DFT results

formula, symmetry, system, functional, result
Pt2Cu3La, "P6/mmm, No. 191", -, DFT-PBEsol, density of states within about 0.4 eV of the Fermi level 0.326 states/eV per atom; energy of mixing from LaCu5 and LaPt5 in the P6/mmm structure -137.9 meV/atom
ordered Ta0.5Nb0.5WAs4, "Cm, No. 8", -, DFT-PBEsol, density of states within about 0.4 eV of the Fermi level 0.336 states/eV per atom
Al5Ta3, "P4/mmm, No. 123", "Si-for-Al substitution (next to 8 Al and 4 Ta), 10% Si-doped", DFT-r2SCAN, density of states within about 0.4 eV of the Fermi level 0.423 states/eV per atom
TiSi2, C2/c, "In substituting for Si (12-fold site), 1 in 20", DFT-PBE, density of states within about 0.4 eV of the Fermi level 0.287 states/eV per atom